First-principles data

Compound; Theory; Diffusion barrier [eV]
B hop (q = +1) along Si³⁺-O-Si³⁺ bridge 21 in model E of the SiO2/Si(110) interface (∠Si-O-Si = 139°); r2SCAN (CP2K, on a learned potential's structure); 1.52
hydrogen diffusion via Si⁰-Si³⁺-O in Si(110)/SiO2 interface model H (entry 52, d(Si-Si) = 2.31 Å, ∠Si-O-Si = 146°); r2SCAN (CP2K, relaxed, force limit: 0.02, mesh basis: TZV2P); 1.14
Sb migration path Si(0)-Si(+2)-O at the SiO2-on-Si(110) interface (model A, entry 66, Si-Si spacing 2.34 Å, Si-O-Si angle 151 deg); r2SCAN (VASP, relaxed, force limit: 0.015, spin orbit: False); 1.02
phosphorus diffusing along Si³⁺–O–Si⁴⁺ bridge 19 (bond angle 143°) in SiO2/Si(110) interface model A strained by +3.6%; HSE06 (VASP, on relaxed structures, test path: True); 0.91